Simulation summary

GGA-PBEsol predicts that Ti4W5 (space group I4/mmm) (uniaxially strained by +3.6% along [100]) has an electronic DOS in a window of about ±0.2 eV centered on the Fermi energy of 1.215 states/eV per atom, an energy relative to the unstrained structure of 11.17 meV atom⁻¹ and a uniaxial stress (tension positive) of 6.449 GPa.
r2SCAN meta-GGA predicts that TiMoMn4 (space group F-43m) ((001) plane strained biaxially by +1.6%) has a density ρ of 8.134 g/cm^3, a mean NN distance of 2.448 Å, a shortest bond length from Mo to its first coordination sphere of 2.726 Å, a longest Mo bond length in the first coordination shell of 2.890 Å and an ε⊥ (normal to the (001) plane) of -2.216 %.
HSE06 hybrid DFT predicts that Sr5Bi2OTe (space group P4/mmm) (at 1.5 GPa) has a calculated band gap of 1.35 eV.
TASK gives sulfur (S) (space group P3221) a calculated band gap of 2.94 eV. Experimentally, S (Fddd) has a band gap of 2.5 eV.
evGW0@r2SCAN predicts that ordered AlTe0.5Se0.5 (space group P-3m1) has a calculated lowest direct band-gap energy E_dir of 2.727 eV.
DFT-LDA predicts that W2VS3Se3 (space group Cm) (-1.5% biaxial strain in the (100) plane) has an electronic DOS in a window of about ±0.2 eV centered on the Fermi energy of 0.390 states/eV per atom.
MACE-MPA-0 (machine-learned potential) gives europium diselenide (EuSe2) (space group Immm) an energy difference ΔE with respect to the P4/nmm phase of 72.12 meV atom⁻¹.
WC gives MoCo2Ti (space group I4/mmm) (at 10 GPa) a calculated band gap of 0.00 eV.